{"formula": "HfSiO4", "sg": "I41/amd", "case": "N on O's site", "xc": "HSE06", "distance from the N atom to its nearest neighbour, O (charge +5) [Å]": 1.17, "displacement of the N atom from the lattice site (charge +5) [Å]": 1.66, "distance from the N atom to its nearest neighbour, O (charge +4) [Å]": 1.15, "displacement of the N atom from the lattice site (charge +4) [Å]": 1.25, "distance from the N atom to its nearest neighbour, Si (charge 0) [Å]": 1.71, "displacement of the N atom from the lattice site (charge 0) [Å]": 0.01}